Simulation summary

[scalar-relativistic MP2] isolated system of one neutral yttrium atom and one neutral thallium atom, lowest unrestricted SCF solution located (remark: unlike r2SCAN's): number of excess majority-spin electrons at a distance of 0.7 Å = 0.00, number of excess majority-spin electrons at a distance of 1.2 Å = 0.00, number of excess majority-spin electrons at a distance of 1.3 Å = 0.00, number of excess majority-spin electrons at a distance of 1.4 Å = 0.00, number of excess majority-spin electrons at a distance of 1.5 Å = 0.00